DFT results

PBEsol gives the band of the antisymmetric C-H stretch of CH3 bonded to N (mixed with the symmetric C-H stretch of CH3 bonded to C; 2 modes per cell) at the reacting site before the step O-Hf(NEtMe)(OH)2* + H2O → O-Hf(OH)3* + HNEtMe (earlier: Hf(NEtMe)4 binds at O-H and loses NEtMe as HNEtMe, then H2O replaces the grafted group's NEtMe with OH, releasing HNEtMe (twice)) on Q³ α-cristobalite SiO2(101) surface (4.9 SiOH nm⁻²) (1.6 nm² cell) (remark: not checked against measurements) an IR intensity per cell with the field normal to the surface of 17 km/mol.